Calculated properties

Task: estimate the DFT-r2SCAN result for SrGa2 (P6/mmm).
Answer: a-axis length 4.308 Å, c-axis lattice parameter 4.790 Å, density 4.899 g/cm³, mean nearest-neighbour (NN) spacing 2.809 Å, shortest Ga–neighbor distance in the first coordination shell 2.487 Å and distance from gallium to the furthest atom in its first coordination sphere 2.487 Å
In the lab, it shows a = 4.344, c = 4.732 Å (AlB2 type).